| Compound | Symmetry | System | Functional | Remark | Result |
|---|---|---|---|---|---|
| alpha-Al2O3 | - | substitutional Zn impurity at the Al site paired with an O vacancy, charge +2, spin 1/2, about C1 symmetry, nucleus: O with 4 Al at 1.86 to 1.98 Å, 2.69 Å from the atom with the most spin, mean of 2 alike | r2SCAN on HSE06 geometries | - | eQV_zz/h at the ¹⁷O nucleus 1.67 MHz; atomic spin population (Voronoi partitioning) 0.031 electrons |
| m-HfO2 | - | substitutional Nb impurity at the Hf site paired with an O vacancy, charge -2, spin 1/2, on the O site with 4 Hf at a mean 2.20 Å, about C1 symmetry, nucleus: O with 3 Hf at 2.12 to 2.15 Å and 1 Nb at 2.26 Å, 2.26 Å from the atom with the most spin | r2SCAN on HSE06 geometries | - | eQV_zz/h at the ¹⁷O nucleus -0.71 MHz; atomic spin population (Voronoi partitioning) 0.046 electrons |
| zircon (ZrSiO4) | - | substitutional F impurity at the O site paired with a Zr vacancy, charge 0, spin 1/2, about C1 symmetry, nucleus: O with 1 Si at 1.61 Å and 2 Zr at 2.14 to 2.28 Å, 2.71 Å from the atom with the most spin | DD-PBE0 on HSE06 geometries | this charge is never the stable one; the sign means little, as η is near 1 | eQV_zz/h at the ¹⁷O nucleus -2.71 MHz |
| wurtzite ZnO | - | substitutional Na impurity at the Zn site paired with a substitutional S impurity at the O site, charge 0, spin 1/2, about C3v symmetry, nucleus: O with 4 Zn at 1.96 to 1.98 Å, 3.21 Å from the atom with the most spin, mean of 3 alike | DD-PBE0 on HSE06 geometries | this charge is never the stable one; the sign means little, as η is near 1 | eQV_zz/h at the ¹⁷O nucleus -0.53 MHz |
| hafnium zirconium oxide (HfZrO4) | Pc | substitutional Sr impurity at the Hf site paired with a substitutional Ta impurity at the Hf site, polar orthorhombic phase, Hf and Zr in alternate (001) planes, charge -2, spin 1/2, about C1 symmetry, nucleus: O with 1 Ta at 2.02 Å, 2 Zr at 2.09 to 2.19 Å and 1 Sr at 2.48 Å, 2.02 Å from the atom with the most spin | r2SCAN on HSE06 geometries | - | eQV_zz/h at the ¹⁷O nucleus 1.29 MHz; atomic spin population (Voronoi partitioning) 0.020 electrons |
| rutile GeO2 | - | substitutional Ag impurity at the Ge site, charge -1, spin 1, about D2h symmetry, nucleus: O with 3 Ge at 1.86 to 1.90 Å, 4.38 Å from the atom with the most spin, mean of 2 alike | r2SCAN on HSE06 geometries | - | eQV_zz/h at the ¹⁷O nucleus 7.59 MHz; atomic spin population (Voronoi partitioning) 0.017 electrons |
| monoclinic Ga2O3 | - | substitutional Fe impurity at the Ga site paired with a substitutional Ge impurity at the Ga site, charge 0, spin 2, on the Ga site with 4 O at a mean 1.84 Å and the Ga site with 6 O at a mean 2.00 Å, about C1 symmetry, nucleus: O with 2 Ga at 1.79 to 1.90 Å and 1 Fe at 2.06 Å, 2.06 Å from the atom with the most spin | r2SCAN on HSE06 geometries | - | eQV_zz/h at the ¹⁷O nucleus -4.39 MHz; atomic spin population (Voronoi partitioning) 0.056 electrons |
| monoclinic ZrO2 | - | substitutional Nb impurity at the Zr site paired with an O vacancy, charge -2, spin 1/2, on the O site with 4 Zr at a mean 2.21 Å, about C1 symmetry, nucleus: O with 2 Zr at 2.02 to 2.04 Å and 1 Nb at 2.07 Å, 2.07 Å from the atom with the most spin | r2SCAN on HSE06 geometries | the sign means little, as η is near 1 | eQV_zz/h at the ¹⁷O nucleus 0.68 MHz |
| rutile TiO2 | - | substitutional Mg impurity at the Ti site paired with a substitutional Mg impurity at the Ti site, charge -1, spin 1/2, about C1 symmetry, nucleus: O with 3 Ti at 1.90 to 2.01 Å, 2.53 Å from the atom with the most spin | r2SCAN on HSE06 geometries | this charge is never the stable one; the sign means little, as η is near 1 | eQV_zz/h at the ¹⁷O nucleus 1.51 MHz |
| rock salt MgO | - | substitutional Na impurity at the Mg site, charge 0, spin 1/2, about Cs symmetry, nucleus: O with 6 Mg at 2.09 to 2.13 Å, 2.9 Å from the atom with the most spin, mean of 2 alike | r2SCAN on HSE06 geometries | HSE06, which gave the structure, may spread the hole too far; its structure isn't quite that of the measured centre | eQV_zz/h at the ¹⁷O nucleus -0.66 MHz; atomic spin population (Voronoi partitioning) 0.037 electrons |
| hafnon (HfSiO4) | - | substitutional Al impurity at the Si site paired with a substitutional Ti impurity at the Hf site, charge 0, spin 1/2, about Cs symmetry, nucleus: O with 1 Si at 1.63 Å and 2 Hf at 2.11 to 2.29 Å, 2.85 Å from the atom with the most spin, mean of 2 alike | DD-PBE0 on HSE06 geometries | the sign means little, as η is near 1 | eQV_zz/h at the ¹⁷O nucleus 2.92 MHz |
| zinc blende GaP | - | substitutional O impurity at the P site paired with a substitutional Te impurity at the P site, charge +1, spin 1/2, about C1 symmetry, nucleus: O with 3 Ga at 1.95 to 2.02 Å, part of the defect, 2.93 Å from the atom with the most spin | r2SCAN on HSE06 geometries | this charge is never the stable one | eQV_zz/h at the ¹⁷O nucleus 6.51 MHz; atomic spin population (Voronoi partitioning) 0.097 electrons |